DFT results

Formula  Symmetry  Case  Method  Remark  E_f [eV]
KBa3Nb4O12  P4/mmm, no. 123  neutral Nb vacancy defect, relative to the pure elements, supercell of 40 atoms  r2SCAN+SOC  doubtful  3.5
InAlNSb  P3m1, no. 156  neutral In vacancy defect, relative to the pure elements, supercell of 36 atoms  r²SCAN  -  1.1